Computed values

* HfCo2 (space group No. 194): DFT-r2SCAN maximum on-site magnetic moment 1.55 μB, spontaneous magnetization 0.65 T, spin polarization ratio at the Fermi energy (absolute value) 47 %, E(lowest non-FM order) − E(FM) 10 meV per magnetic atom